Simulation summary

Within WC, neutral Pd on the Au site in PdAu2Ag5 [Pbam] (32 atoms per supercell, pure elements as reference) (remark: doubtful: it includes the strain energy of another functional's geometry) is found to have a defect formation enthalpy ΔHf of 0.06 eV.